Computed values

## monoclinic CuAg<sub>3</sub>Zn<sub>2</sub>Ge<sub>2</sub>Se<sub>8</sub> in C2
r²SCAN results
mean bond length at the Ag site for 4-fold coordination: 2.610 Å
mean bond length at the Cu site for 4-fold coordination: 2.430 Å

## CuAgAs2O4 in P1
r²SCAN results
mean bond length at the Ag site for 4-fold coordination: 2.386 Å